A Ni atom occupying a Ga lattice site (Ni_Ga) in beta-Ga2O3 in C2/m (charge -1, spin 1, on the Ga site with 6 O at a mean 2.00 Å, about Cs symmetry, nucleus: O with 2 Ga at 1.80 to 1.90 Å and 1 Ni at 2.03 Å, 2.03 Å from the atom with the most spin, mean of 2 alike) was studied in hybrid DFT (HSE06), where its p-orbital spin population in the atom's PAW sphere equals 0.034 electrons.